{"formula": "S4Se2Sn3", "sg": "No. 12", "case": "C2/m order with 50% unlike pairs", "xc": "SevenNet-0 (machine-learned potential)", "remark": "doubtful: it includes the strain energy of another functional's geometry", "energy difference ΔE with respect to the C2/m arrangement having 39% dissimilar-atom pairs [meV atom⁻¹]": 1.450}